Calculated properties

- tetragonal SiS2 (I-42d), Nb-for-Si substitution (Nb_Si), 1 out of 8: optB88-vdW total spin moment ms of the cell 1 Bohr magnetons, maximum local spin moment 0.719 Bohr magnetons
- NiPtCo2Fe2 (P3m1), neutral Co on the Pt site (Co_Pt), 36-atom supercell: r2SCAN meta-GGA DOS within ~0.4 eV of EF 0.605 states/eV per atom, spin polarization around the Fermi energy -58.24 %, total spin moment ms of the cell 65.34 Bohr magnetons, maximum local spin moment 3.134 Bohr magnetons